Calculated properties

gaseous Ge(NH2)4, name: tetraaminogermane by G0W0@ωB97X-D3(BJ)//ωB97X-D3(BJ) (remark: not checked against measurements) → binding energy of occupied level 9, counted from the highest, with levels of like energy grouped 26.1 eV, binding energy of occupied level 10, counted from the highest, with levels of like energy grouped 27.1 eV